Simulation summary

amorphous InGaZnO4, Zn atom (bonded to 5 O; to 4 O without the defect; 3.96 Å from the defect) at an O vacancy holding one H (charge -1; as H on metal; the missing O was bonded to 1 Ga and 2 Zn; nearest metals Ga at 1.8 Å, Zn at 2.1 Å, In at 2.5 Å, Zn at 3.0 Å and Zn at 3.4 Å); DFT-r2SCAN (remark: such values missed their lab check; a learned potential made the glass; metals trap two of the electrons, and in HSE06 such forms are almost never as stable as charge +1; includes a lasting rearrangement of the glass; the sign means little, as η is near 1); ⁶⁷Zn NQCC (C_Q) 29.7 MHz; EFG tensor asymmetry 0.98
non-crystalline In–Ga–Zn oxide with [In]:[Ga]:[Zn] = 1:1:4, Zn atom (bonded to 5 O; to 4 O without the defect; 3.79 Å from the defect) at an O vacancy holding one H (charge -1; as H on metal; the missing O was bonded to 1 In and 3 Zn; nearest metals Ga at 1.5 Å, In at 1.8 Å, Zn at 2.5 Å, Zn at 2.6 Å and Zn at 3.3 Å); HSE06 on r2SCAN geometries (remark: such values missed their lab check; a learned potential made the glass; metals trap two of the electrons, and in HSE06 such forms are almost never as stable as charge +1); ⁶⁷Zn NQCC (C_Q) 15.8 MHz
non-crystalline In–Ga–Zn oxide with [In]:[Ga]:[Zn] = 1:1:2, Zn atom (bonded to 4 O at 1.90 to 2.07 Å), defect-free quenched configuration #6; LAK on r2SCAN geometries (remark: such values missed their lab check; a learned potential made the glass); ⁶⁷Zn NQCC (C_Q) 19.9 MHz
non-crystalline In-Zn oxide of metal composition In:Zn = 1:3, Zn atom (bonded to 5 O at 1.95 to 2.20 Å), defect-free quenched configuration #3; r2SCAN with semicore states (remark: such values missed their lab check; a learned potential made the glass); ⁶⁷Zn NQCC (C_Q) -17.6 MHz